DFT results

| compound | symmetry | system | method | remark | Seebeck coefficient at 900 K (doping 1e+18 per cm³) [μV/K] | Seebeck coefficient at 900 K (doping 1e+19 per cm³) [μV/K] | Seebeck coefficient at 900 K (doping 1e+20 per cm³) [μV/K] | Seebeck coefficient at 900 K (doping 1e+21 per cm³) [μV/K] |
|---|---|---|---|---|---|---|---|---|
| Ga2AlSb3 | I-4m2 | electrons | r2SCAN+SOC | The undoped crystal's own electrons and holes change the coefficient by 10 μV/K or more up to 10¹⁸ per cm³ at 900 K, and the second set's often at heavier doping and lower temperature too. Those values hang on the gap, and on giving electrons and holes the same relaxation time. r2SCAN usually makes a gap too narrow. HSE06 gives these bands a gap of 0.96 eV | -435 | -399 | -216 | -90 |
| ordered Ge0.5Si0.5O2 | I-4, #82 | p-type conduction | HSE06+SOC | The holes are so heavy that they may hop rather than move in bands, which the calculation assumes | 938 | 740 | 542 | 343 |